First-principles data

HSE06-D3(BJ)//r2SCAN+rVV10 predicts that the etch step (*Si)3SiBr + H2O(g) → (*Si)2SiBr(OH) + *SiH (H2O breaking the Si-Si back bond) on Br/Si(111) at a coverage of one Br on every top-layer Si atom (1.15 nm² cell) (remark: not checked against measurements) has a pre-reaction adsorption energy (negative = favorable) of -0.07 eV and a ΔE (separated reactants → product) of 0.85 eV. optB88-vdW//r2SCAN+rVV10 gives the reaction O-H* + MoO2Cl2 → O-MoO2Cl* + HCl at a full inhibitor layer of ethanol (bound by EtOH + OH* → C2H5O* + H2O; 4.7 per nm²), less one molecule per cell, on amorphous Ta2O5 with 4.7 OH per nm² (1.27 nm² cell) (remark: not checked against measurements; from a constrained structure, not a true saddle; one patch of a glass that a learned potential made; the products lie above the transition state; the slab has a lower form) an apparent activation energy relative to the separated reactants of -0.72 eV and an inhibitor-induced shift in transition-state energy (inhibited minus uninhibited surface, each at its best site) of 0.53 eV. r2SCAN+rVV10 gives the band of the rock of NH2 bonded to Si (the lower in wavenumber of 2 such; 4 modes per cell) on amorphous Si3N4 with surface NH2 (4.3 nm⁻²) and NH (4.3 nm⁻²) (1.2 nm² cell) (remark: such values missed their lab check in r2SCAN+rVV10; one small patch, and a learned potential made the glass) a mean harmonic wavenumber weighted by IR intensity of 874 1/cm and a harmonic wavenumber ν̃ of the deuterated analogue (D instead of H) of 698 1/cm. r2SCAN meta-GGA gives an unsupported nanowire of diameter 1.24 nm with its axis along [110], made of Ir [Fm-3m] (23 atoms per repeat) a fraction of bulk bonds broken in the ideal cut (bond cutoff 3.27 Å) of 20 % and a proportion of under-coordinated atoms in the unrelaxed, as-cut geometry of 61 %. ωB97M-V//ωB97X-D3(BJ) predicts that the product complex in the Ta(SiCl3)F4 + HF silylation channel of the gas-phase TaF5 + SiHCl3 reaction (singlet) (remark: not checked against measurements) has a H − H(separated reactants) at 298 K of 129.5 kJ/mol. transition-state theory on HSE06-D3(BJ)//r2SCAN+rVV10 predicts that the reaction O-H* + AlMe3 → O-AlMe2* + CH4 (AlMe3 = trimethylaluminium) on a-SiO2 (4.1 OH/nm²) (1.45 nm² cell, gas at 10 Pa) (remark: not checked against measurements; one patch of a glass that a learned potential made; the slab has a lower form) has an activation energy from the local Arrhenius slope for gaseous product desorption at 250 °C of 0.13 eV and a log10 of the first-order rate constant for desorption of the gaseous product in s⁻¹ at 250 °C of 11.6. r2SCAN-D4//ωB97X-D3(BJ) predicts that the gas-phase dissociation W(CO)2(PH3) → W(CO)(PH3) + CO (remark: not checked against measurements) has a 0 K bond dissociation energy of 3.01 eV. harmonic transition-state theory on RPBE//rev-vdW-DF2 gives the dissociation of adsorbed Ir(CH2CHCH2)2 into adsorbed Ir(CH2CHCH2)(CH2CHCH) and H on the Al/Ir-terminated IrAl(110) surface (remark: a bond is so stretched that an adsorbate may be little more than its pieces) a log10 of the forward rate constant in s⁻¹ at 200 °C of 12.1, a log10 of the forward rate constant in s⁻¹ at 300 °C of 12.2 and a log10 of the forward rate constant in s⁻¹ at 400 °C of 12.3. DFT (PBEsol) gives the 180° domain boundary on (31-40) in wurtzite ZnO (an IDB* with a kink every 3½ cells, whose step moves those kinks, at +1% biaxial strain across the polar axis) (remark: not checked against measurements) a σ_DW of 166.5 mJ/m², a Peierls energy barrier for one-step translation of the whole domain wall of 55.1 mJ/m² and a polarization change from one side of the DW to the other of 162.2 μC/cm2. r2SCAN+rVV10 gives the reaction AlCl3* + pyridine(g) → AlCl3(py)* (py = pyridine) at a top Al atom (originally bonded to 3 O) on bare (0001) surface of α-Al2O3 (1.37 nm² cell) (remark: not checked against measurements; a state may be metastable) an energy change on ligand uptake of 1.40 eV. ωB97M-V//ωB97X-D3(BJ) gives the gas-phase dissociative electron attachment e⁻ + BCl2(OtBu) → BCl2 + OtBu⁻ (remark: not checked against measurements) a 0 K thermochemical threshold energy of 4.11 eV. rev-vdW-DF2 predicts that the (012) surface of Ni2Si [Pnma] (outer planes as cut: Ni/Ni/Si/Si at depths of 0.0/0.1/0.3/0.5 Å, axes: 5.0 × 3.7 × 7.0 Å) (remark: not checked against measurements) has a surface energy σ of 2.20 J/m2. r2SCAN+rVV10 predicts that the reaction Si-O + H2 → Si-H + H-O of one molecule with one Si-O bond in carbon-doped oxide (SiCOH) with one CH3 per Si (amorphous Si22C22O33H66 model) (at one 1.63 Å bond picked as typical, with the attacked Si bonded to 3 O and 1 C, and the leaving O to 2 Si at an angle of 148° to the bond, at the transition state) (remark: the glass is a bond-switching model) has a Bader charge on the attacked Si atom of 3.07 e, a partial charge (Bader) on the leaving O of -1.53 e, a QTAIM charge of the molecule's attacking H atom of -0.62 e and an AIM charge on the hydrogen atom being transferred of 0.56 e. scalar-relativistic Hartree-Fock predicts that a single gas-phase pair of neutral Se and W atoms (lowest electronic state found, relative to the separate atoms) (remark: not checked against measurements; lacks spin-orbit coupling, which matters here) has an E_int at R = 1 Å of 201.6 eV, an E_int at R = 1.1 Å of 130.8 eV, an E_int at R = 1.2 Å of 86.08 eV, an E_int at R = 1.3 Å of 56.61 eV, an E_int at R = 1.4 Å of 36.32 eV and an E_int at R = 1.5 Å of 22.97 eV. HSE06 on r2SCAN+rVV10 geometries predicts that B-substituted wurtzite AlN (8.33% cation-site substitution) ((0001) film at +3% biaxial strain, one quasi-random Al44B4N48 cell, lowest unconstrained path found for polarization reversal in 48 formula units) (remark: not checked against measurements) has a switching barrier E_b of 73.6 meV per formula unit. RPBE//rev-vdW-DF2 gives the reaction Al(CH3)2ClI* → Al(CH3)2Cl* + I* on Al-terminated Al3Ta(110) (remark: this method puts whole depositions too far uphill) a surface reaction energy ΔE, each adsorbate in its own cell of -0.16 eV.